{"compound": "cubic GaAs(110) on top of orthorhombic LaGaO₃(100)", "method": "r2SCAN+rVV10", "work of separation (WoS) [J/m²]": 1.42, "shortest interatomic distance across the interface [Å]": 1.97, "dipole-induced potential shift at the interface [eV]": 1.54}